Computed values

We ran DFT (PBE) on Cs2Au2Br5Cl [Fmm2] (+1.5% biaxial strain in the (001) plane) and found that its strain-induced change in total energy is 0.859 meV/atom and its direction-averaged in-plane stress σ$_{ip}$ (positive for tension) is 0.281 GPa. We ran DFT (PBEsol) on chalcopyrite AgGaSe2 [I-42d] (+1.5% biaxial strain in the (001) plane) and found that its strain-induced change in total energy is 1.777 meV/atom and its direction-averaged in-plane stress σ$_{ip}$ (positive for tension) is 0.803 GPa. When WMo3S7Te [P3m1] (+1% biaxial strain in the (0001) plane) is calculated with PBE+D3(BJ), the strain-induced change in total energy is 2.701 meV/atom and the direction-averaged in-plane stress σ$_{ip}$ (positive for tension) is 2.576 GPa. We ran WC on Cd4SSeTe2 [P3m1, no. 156] (under biaxial strain of -0.75% in the (0001) plane) and found that its strain-induced change in total energy is 1.276 meV/atom and its direction-averaged in-plane stress σ$_{ip}$ (positive for tension) is -0.562 GPa. We ran DFT (PBEsol) on LaLuY$_2$O$_6$ [Pm] (under uniaxial strain of -1% in the [010] direction) and found that its strain-induced change in total energy is 0.322 meV/atom and its σ (uniaxial, tension positive) is -0.742 GPa. We ran PET-OMat-S (machine-learned potential) on Y2C3 [I-43d] (-0.5% uniaxial strain along [111]) and found that its strain-induced change in total energy is -0.914 meV/atom and its σ (uniaxial, tension positive) is -0.279 GPa. We ran SevenNet-0 (machine-learned potential) on AlSb [F-43m] (-3% uniaxial strain along [001]) and found that its strain-induced change in total energy is 3.240 meV/atom and its σ (uniaxial, tension positive) is -1.101 GPa. When Ti$_2$Ta$_2$NbCo$_5$ [P4/mmm] (ε$_{biax}$ = -1.5% in the (110) plane) is calculated with DFT (PBEsol) (remark: doubtful), the strain-induced change in total energy is 4.029 meV/atom. When W3MoS8 [Imm2] (-3% biaxial strain in the (010) plane) is calculated with PET-MAD-S 1.6+D3(BJ) (machine-learned potential), the strain-induced change in total energy is 32.70 meV/atom and the direction-averaged in-plane stress σ$_{ip}$ (positive for tension) is -9.798 GPa. We ran DFT (PBE) on Ta$_2$NbN$_3$ [P$\bar{6}$] (ε$_{biax}$ = -2.4% in the (0001) plane) and found that its strain-induced change in total energy is 27.57 meV/atom and its direction-averaged in-plane stress σ$_{ip}$ (positive for tension) is -16.40 GPa. We ran PET-MAD-S 1.6 (machine-learned potential) on InGa$_5$AlSb$_7$ [R3m] (ε$_{biax}$ = +2.4% in the (10$\bar{1}$0) plane) and found that its strain-induced change in total energy is 9.953 meV/atom and its direction-averaged in-plane stress σ$_{ip}$ (positive for tension) is 2.170 GPa. We ran MACE-MPA-0 (machine-learned potential) on Pb$_4$Sn$_3$Se$_7$ [R$\bar{3}$m] (ε$_{biax}$ = +2% in the (0001) plane) and found that its strain-induced change in total energy is 3.861 meV/atom and its direction-averaged in-plane stress σ$_{ip}$ (positive for tension) is 1.056 GPa. When hollandite KIr$_4$O$_8$ [I4/m] (ε$_{biax}$ = -1% in the (001) plane) is calculated with DFT (PBE), the strain-induced change in total energy is 1.715 meV/atom and the direction-averaged in-plane stress σ$_{ip}$ (positive for tension) is -2.135 GPa. When BaSrZr2O6 [Pmm2] (-2% uniaxial strain along [100]) is calculated with DFT (PBEsol), the strain-induced change in total energy is 5.132 meV/atom and the σ (uniaxial, tension positive) is -5.355 GPa. We ran GFN1-xTB (tight binding) on Ga$_8$P$_5$As$_3$ [Pm] (ε$_{biax}$ = +1% in the (100) plane) and found that its strain-induced change in total energy is 1.864 meV/atom and its direction-averaged in-plane stress σ$_{ip}$ (positive for tension) is 1.284 GPa. We ran MACE-MPA-0 (machine-learned potential) on YTiGe [P4/nmm] (+2.4% biaxial strain in the (001) plane, other dimensions held) and found that its strain-induced change in total energy is 14.60 meV/atom and its direction-averaged in-plane stress σ$_{ip}$ (positive for tension) is 4.429 GPa. When PbGa2O4 [Cc] (+1.5% biaxial strain in the (001) plane, other dimensions held) is calculated with PET-OMat-S (machine-learned potential), the strain-induced change in total energy is 3.124 meV/atom and the direction-averaged in-plane stress σ$_{ip}$ (positive for tension) is 2.032 GPa. We ran PET-OMat-S+D3(BJ) (machine-learned potential) on Mo$_4$S$_3$Se$_3$Te$_2$ [P3m1] (ε$_{biax}$ = +2.4% in the (0001) plane) and found that its strain-induced change in total energy is 14.90 meV/atom and its direction-averaged in-plane stress σ$_{ip}$ (positive for tension) is 4.847 GPa. We ran r2SCAN meta-GGA on CdZnTe$_2$ [Pmn2$_1$] (ε$_{biax}$ = -1% in the (001) plane) and found that its strain-induced change in total energy is 1.948 meV/atom and its direction-averaged in-plane stress σ$_{ip}$ (positive for tension) is -0.914 GPa. We ran Tersoff (force field) on SiGe [P$\bar{6}$m2] (ε = +1.6% along [11$\bar{2}$0], all other strain components zero) and found that its strain-induced change in total energy is 2.767 meV/atom and its σ (uniaxial, tension positive) is 2.580 GPa. When Ti3Ta3Ru4Cu2 [P-3m1] (+1.2% biaxial strain in the (0001) plane) is calculated with DFT (PBE), the strain-induced change in total energy is 4.437 meV/atom and the direction-averaged in-plane stress σ$_{ip}$ (positive for tension) is 3.793 GPa. We ran DFT (PBE) on Al$_2$Te$_3$ [R3] (+4.5% shear deformation between [1$\bar{1}$00] and [0001]) and found that its strain-induced change in total energy is 2.229 meV/atom and its shear component of the stress tensor is 0.483 GPa. We ran GFN1-xTB (tight binding) on In$_2$Ga$_2$Al$_3$P$_7$ [I$\bar{4}$m2] (under uniaxial strain of -3% in the [001] direction) and found that its strain-induced change in total energy is 3.626 meV/atom and its σ (uniaxial, tension positive) is -1.641 GPa. When FePd$_2$Pt [Pmmm] (under uniaxial strain of -0.8% in the [010] direction) is calculated with SevenNet-l3i5 (machine-learned potential), the strain-induced change in total energy is 0.488 meV/atom and the σ (uniaxial, tension positive) is -1.336 GPa. We ran EAM (force field) on Pt4Pd [C2/m] (+1% biaxial strain in the (001) plane, other dimensions held) and found that its strain-induced change in total energy is 5.525 meV/atom and its direction-averaged in-plane stress σ$_{ip}$ (positive for tension) is 5.692 GPa. When MgSnN$_2$ [R3m] (ε$_{biax}$ = +3% in the (11$\bar{2}$0) plane) is calculated with DFT (PBEsol), the strain-induced change in total energy is 18.08 meV/atom and the direction-averaged in-plane stress σ$_{ip}$ (positive for tension) is 6.799 GPa. We ran DFT (PBE) on Ti2SiGe [Pmmm] (+2% biaxial strain in the (001) plane) (remark: doubtful) and found that its strain-induced change in total energy is 7.881 meV/atom. We ran MACE-MPA-0 (machine-learned potential) on TiTaGe$_2$ [Pmm2] (ε$_{biax}$ = +2% in the (100) plane) and found that its strain-induced change in total energy is 6.897 meV/atom and its direction-averaged in-plane stress σ$_{ip}$ (positive for tension) is 3.560 GPa. When Ga$_3$AlN$_4$ [Pm] (ε$_{biax}$ = -1% in the (001) plane) is calculated with DFT (PBEsol), the strain-induced change in total energy is 2.787 meV/atom and the direction-averaged in-plane stress σ$_{ip}$ (positive for tension) is -3.948 GPa. When AlTaO$_4$ [C2/m] (ε$_{biax}$ = -3% in the (001) plane) is calculated with SevenNet-0 (machine-learned potential), the strain-induced change in total energy is 25.66 meV/atom and the direction-averaged in-plane stress σ$_{ip}$ (positive for tension) is -11.78 GPa. We ran PET-OMAD-S (machine-learned potential) on PbSi$_2$Ge$_3$ [C222] (ε$_{biax}$ = +3% in the (010) plane) and found that its strain-induced change in total energy is 10.70 meV/atom and its direction-averaged in-plane stress σ$_{ip}$ (positive for tension) is 2.311 GPa. We ran DFT (PBEsol) on rock-salt SnTe [Fm-3m] (+3% biaxial strain in the (001) plane, other dimensions held) and found that its strain-induced change in total energy is 21.82 meV/atom and its direction-averaged in-plane stress σ$_{ip}$ (positive for tension) is 3.454 GPa.